## reaction Al(iPr-amd)Cl* → AlCl* + iPr-amd* on Al-terminated Ni2Al3(10-11), iPr-amd: N,N'-diisopropylacetamidinate
RPBE//rev-vdW-DF2 results
remark: this method puts whole depositions too far uphill
ΔE of reaction with adsorbates at infinite separation: -0.84 eV